{"formula": "CdO8P2Zn2", "sg": "P-1", "xc": "r²SCAN shifted to the HSE06 gap", "photon energy at which the direct absorption coefficient reaches 1 μm⁻¹ [eV]": 5.72, "calculated onset–gap separation (E_onset − E_gap) [eV]": 0.97, "photon energy at which the direct absorption coefficient reaches 10 μm⁻¹ [eV]": 6.71, "direct absorption coefficient at 589 nm [per μm]": 0.00, "ideal solar cell efficiency η (thickness L = 0.5 μm, direct absorption) [%]": 0.0}
{"formula": "LiCmOSe", "sg": "P4/nmm", "xc": "r²SCAN shifted to the HSE06 gap", "photon energy at which the direct absorption coefficient reaches 1 μm⁻¹ [eV]": 3.78, "calculated onset–gap separation (E_onset − E_gap) [eV]": 0.40, "photon energy at which the direct absorption coefficient reaches 10 μm⁻¹ [eV]": 4.16, "direct absorption coefficient at 589 nm [per μm]": 0.00, "ideal solar cell efficiency η (thickness L = 0.5 μm, direct absorption) [%]": 0.9}
{"formula": "CaFeO2", "sg": "P-42_1m", "xc": "r²SCAN+U shifted to the HSE06 gap", "photon energy at which the direct absorption coefficient reaches 1 μm⁻¹ [eV]": 2.91, "calculated onset–gap separation (E_onset − E_gap) [eV]": 0.10, "photon energy at which the direct absorption coefficient reaches 10 μm⁻¹ [eV]": 4.06, "direct absorption coefficient at 589 nm [per μm]": 0.00, "ideal solar cell efficiency η (thickness L = 0.5 μm, direct absorption) [%]": 5.4}
{"formula": "F9O3V4", "sg": "P1", "xc": "r²SCAN+U shifted to the HSE06 gap", "photon energy at which the direct absorption coefficient reaches 1 μm⁻¹ [eV]": 2.91, "calculated onset–gap separation (E_onset − E_gap) [eV]": 0.30, "photon energy at which the direct absorption coefficient reaches 10 μm⁻¹ [eV]": 3.07, "direct absorption coefficient at 589 nm [per μm]": 0.00, "ideal solar cell efficiency η (thickness L = 0.5 μm, direct absorption) [%]": 5.2}
{"formula": "spinel Cu2GeO4", "sg": "I41/amd", "xc": "r²SCAN shifted to the HSE06 gap", "photon energy at which the direct absorption coefficient reaches 1 μm⁻¹ [eV]": 4.04, "calculated onset–gap separation (E_onset − E_gap) [eV]": 0.04, "photon energy at which the direct absorption coefficient reaches 10 μm⁻¹ [eV]": 4.28, "direct absorption coefficient at 589 nm [per μm]": 0.00, "ideal solar cell efficiency η (thickness L = 0.5 μm, direct absorption) [%]": 0.0}
{"formula": "O5SiZn2", "sg": "Imm2", "xc": "r²SCAN shifted to the HSE06 gap", "photon energy at which the direct absorption coefficient reaches 1 μm⁻¹ [eV]": 4.51, "calculated onset–gap separation (E_onset − E_gap) [eV]": 0.13, "photon energy at which the direct absorption coefficient reaches 10 μm⁻¹ [eV]": 6.32, "direct absorption coefficient at 589 nm [per μm]": 0.00, "ideal solar cell efficiency η (thickness L = 0.5 μm, direct absorption) [%]": 0.0}
{"formula": "MnP4O12", "sg": "P21/c", "xc": "r²SCAN+U shifted to the HSE06 gap", "photon energy at which the direct absorption coefficient reaches 1 μm⁻¹ [eV]": 2.91, "calculated onset–gap separation (E_onset − E_gap) [eV]": 0.20, "photon energy at which the direct absorption coefficient reaches 10 μm⁻¹ [eV]": 3.85, "direct absorption coefficient at 589 nm [per μm]": 0.00, "ideal solar cell efficiency η (thickness L = 0.5 μm, direct absorption) [%]": 5.7}
{"formula": "NaO6OsY2", "sg": "P2_1/c", "xc": "r²SCAN shifted to the HSE06 gap", "photon energy at which the direct absorption coefficient reaches 1 μm⁻¹ [eV]": 2.86, "calculated onset–gap separation (E_onset − E_gap) [eV]": 0.12, "photon energy at which the direct absorption coefficient reaches 10 μm⁻¹ [eV]": 3.04, "direct absorption coefficient at 589 nm [per μm]": 0.00, "ideal solar cell efficiency η (thickness L = 0.5 μm, direct absorption) [%]": 5.1}
{"formula": "double perovskite BiO6Sr2Y", "xc": "r²SCAN shifted to the HSE06 gap", "photon energy at which the direct absorption coefficient reaches 1 μm⁻¹ [eV]": 4.19, "calculated onset–gap separation (E_onset − E_gap) [eV]": 0.37, "photon energy at which the direct absorption coefficient reaches 10 μm⁻¹ [eV]": 4.44, "direct absorption coefficient at 589 nm [per μm]": 0.00, "ideal solar cell efficiency η (thickness L = 0.5 μm, direct absorption) [%]": 0.0}
{"formula": "Br3NiRb", "sg": "P6_3/mmc", "xc": "r²SCAN+U+rVV10 shifted to the HSE06 gap", "photon energy at which the direct absorption coefficient reaches 1 μm⁻¹ [eV]": 3.73, "calculated onset–gap separation (E_onset − E_gap) [eV]": 0.11, "photon energy at which the direct absorption coefficient reaches 10 μm⁻¹ [eV]": 3.91, "direct absorption coefficient at 589 nm [per μm]": 0.00, "ideal solar cell efficiency η (thickness L = 0.5 μm, direct absorption) [%]": 0.5}
{"formula": "C7H3BaNO4", "sg": "C2/c", "xc": "r²SCAN+rVV10 shifted to the HSE06 gap", "photon energy at which the direct absorption coefficient reaches 1 μm⁻¹ [eV]": 4.60, "calculated onset–gap separation (E_onset − E_gap) [eV]": 0.14, "photon energy at which the direct absorption coefficient reaches 10 μm⁻¹ [eV]": 4.84, "direct absorption coefficient at 589 nm [per μm]": 0.00, "ideal solar cell efficiency η (thickness L = 0.5 μm, direct absorption) [%]": 0.0}
{"formula": "K2Na2Sm4Nb2O13", "sg": "C2/c", "xc": "r²SCAN shifted to the HSE06 gap", "remark": "4f levels left out", "photon energy at which the direct absorption coefficient reaches 1 μm⁻¹ [eV]": 5.53, "calculated onset–gap separation (E_onset − E_gap) [eV]": 0.01, "photon energy at which the direct absorption coefficient reaches 10 μm⁻¹ [eV]": 5.78, "direct absorption coefficient at 589 nm [per μm]": 0.00, "ideal solar cell efficiency η (thickness L = 0.5 μm, direct absorption) [%]": 0.0}